First-principles data

a 2-atom Ru cluster on fluorinated α-Al2O3(0001), with 15.3 bridging F per nm², lowest flat-lying form by r2SCAN+rVV10 → shortest Ru-Ru bond length in the cluster 2.09 angstrom, d_min(F_surf) 3.07 angstrom, total Bader charge of the cluster 0.08 e, net spin magnetisation of the cluster by Hirshfeld partitioning 4.0 μ_B, energy to detach the cluster from the support with its shape held frozen (positive if bound) 0.27 eV